Computed values

r2SCAN molecular dynamics predicts that the W recoil in tungsten disulphide (WS2) (2H polytype, bonded to 6 S, 150-atom cell at 0 K, at r2SCAN+rVV10's lattice, kicked about 3° off [-1010], 38° from pointing at a bonded neighbour, on a line that passes 1.5 Å from the S atom 1.9 Å ahead, one trajectory after a recoil of 32.6 eV) has a number of sulfur vacancies remaining of 0.00, a number of tungsten vacancies remaining of 1, a number of displaced atoms remaining (interstitial, off-site or antisite) of 1, a number of atoms that replaced another atom of the same element of 0.00 and a final distance of the primary recoil atom from its original lattice site of 4.2 Å.